substitutional S at the Al(001)/Ge(001) interface, on the Ge site, 1.55×10¹⁴/cm² by r2SCAN meta-GGA (remark: another sort of site lies lower; an idealized interface; this method failed its lab check) => electron barrier height 0.08 eV, hole barrier height 0.27 eV
R-3m Bi2Te3(0001) on Fm-3m MgSe(100) by r²SCAN+rVV10 => W_sep 0.32 J/m2, minimum interfacial distance 3.28 Å, interface dipole barrier -0.05 eV
Cr₂O₃(0001) (R-3c)/CdS(0001)A (P6₃mc) stack by r²SCAN+rVV10 => W_sep 0.85 J/m2, minimum interfacial distance 2.35 Å, interface dipole barrier -0.84 eV
CrP₂–ZnO(10-10) interface by r2SCAN meta-GGA => interface energy 1.48 J/m2
AgInS₂(110) (I-42d)/AgAlSe₂(110) (I-42d) stack, lattice match 3 by r²SCAN+rVV10 => W_sep 0.60 J/m2, minimum distance across the interface 2.30 Å, interface dipole potential step -0.18 eV
ZrRh₃(100) (Pm-3m)/Cu₂ZnGeSe₄(001) (I-42m) stack by r²SCAN+rVV10 (remark: this method failed a lab check: work of separation) => W_sep 2.40 J/m2
Au on ZnO(000-1) by r2SCAN meta-GGA => interface energy 1.05 J/m2
amorphous SiO₂/largely crystalline HfO₂ with a mixed oxide layer of 50% Ca and 50% Sn by r2SCAN meta-GGA (remark: a learned potential made the glass) => threshold voltage shift -0.522 V, extra thickness 2.400 Å, formation energy per cation from the crystalline oxide -0.039 eV
Al₀.₆₈₇₅Ga₀.₃₁₂₅As₀.₆₈₇₅P₀.₃₁₂₅/Zn₀.₈₁₂₅Mg₀.₁₈₇₅S₀.₂₅Se₀.₇₅ interface, strained to GaAs (110) by HSE06 + spin-orbit coupling => band offset VBM(Al₀.₆₈₇₅Ga₀.₃₁₂₅As₀.₆₈₇₅P₀.₃₁₂₅) − VBM(Zn₀.₈₁₂₅Mg₀.₁₈₇₅S₀.₂₅Se₀.₇₅) 0.886 eV, calculated energy gap of Al₀.₆₈₇₅Ga₀.₃₁₂₅As₀.₆₈₇₅P₀.₃₁₂₅ 1.962 eV, calculated energy gap of Zn₀.₈₁₂₅Mg₀.₁₈₇₅S₀.₂₅Se₀.₇₅ 2.629 eV
In0.8125Ga0.1875P/Zn0.625Cd0.375Se on InP(110) by HSE06 + spin-orbit coupling (remark: this method failed a lab check: barrier for electrons) => band offset CBM(Zn₀.₆₂₅Cd₀.₃₇₅Se) − CBM(In₀.₈₁₂₅Ga₀.₁₈₇₅P) 0.002 eV
amorphous Tm₀.₉Ta₀.₁O₁.₆/GaN insulator-semiconductor interface by r²SCAN with hybrid band edges (remark: a learned potential made the glass; this method failed a lab check: barrier for electrons; 4f levels left out) => electron injection barrier 1.487 eV
crystalline IrTa deposited on amorphous Al₂O₃, with 2 interfacial O atoms per nm² by r2SCAN meta-GGA (remark: a learned potential made the glass; this method failed its lab check) => EWF 4.515 eV
K0.5Na0.5Nb0.25Sb0.75O3/K0.5Na0.5TaO3 on K0.5Na0.5Nb0.25Sb0.75O3(001) by a dielectric-dependent hybrid + spin-orbit coupling (remark: this method failed a lab check: barrier for electrons) => band offset CBM(K₀.₅Na₀.₅TaO₃) − CBM(K₀.₅Na₀.₅Nb₀.₂₅Sb₀.₇₅O₃) 0.402 eV
Sn(100) on top of corundum-structured Ga₂O₃(11−20) by r²SCAN+rVV10 with HSE06 band edges => n-type Schottky barrier height 0.53 eV
Sn₄As₃–6H-SiC(0001) interface by r2SCAN meta-GGA => interface energy 1.51 J/m2
crystalline HfTiN₂ deposited on amorphous HfSiO₄, with 4.5 interfacial O atoms per nm² by r2SCAN meta-GGA (remark: a learned potential made the glass) => separated-electrode WF 5.338 eV
ZrO₂(100) (Pca2₁)/Cu(100) (Fm-3m) stack by r²SCAN+rVV10 (remark: this method missed its lab check) => zero-frequency relative permittivity of the film's bulk crystal in the out-of-plane direction 21.5, optical permittivity ε_opt of the film material (bulk crystal, along the film normal) 4.96
H as an interstitial at the interface of TiSi(101) on Si(001), 0.84×10¹⁴ per cm² by r2SCAN meta-GGA (remark: an idealized interface; this method failed its lab check) => interface segregation energy E_seg with respect to bulk Si -1.47 eV, E_seg (relative to bulk TiSi) 0.00 eV, change in electron barrier height upon doping -0.02 eV
SrY₂O₄(100) (Pnma)/WSe₂(0001) (P6₃/mmc) heterointerface by r²SCAN+rVV10 with HSE06 band edges => band offset VBM(SrY₂O₄) − VBM(WSe₂) -0.18 eV, band offset CBM(SrY₂O₄) − CBM(WSe₂) 3.71 eV
LaRh2 on H-terminated diamond(001) by r²SCAN with HSE06 band edges (remark: this method failed its lab check) => n-type Schottky barrier height 3.15 eV, p-type Schottky barrier height 2.14 eV
IrO2 on AlN(000-1) by r²SCAN with HSE06 band edges (remark: this method failed its lab check) => n-type Schottky barrier height 4.32 eV, p-type Schottky barrier height 1.28 eV
P213 PtAl(100) on P42/mnm RuIn3(001) by r²SCAN+rVV10 => minimum interfacial distance 2.61 Å, interface dipole barrier 0.39 eV
HgIn(01-12) (R-3m)/Sr₂Sn(100) (Pnma) stack by r²SCAN+rVV10 => minimum interfacial distance 2.97 Å, interface dipole barrier 2.02 eV
P31c Si3N4(10-10) on Cmc21 ZrGeTe4(010) by r²SCAN+rVV10 => W_sep 0.59 J/m2, minimum interfacial distance 2.03 Å, interface dipole barrier 0.69 eV